Calculations on a (110) slab of tetragonal Ag$_{4}$Ba$_{3}$La (P4/mmm, tetragonal) (11.1 Å slab) with DFT-HSE06 (remark: doubtful) yield a density of states within about 0.2 eV of the Fermi level of 0.844 states/eV per atom.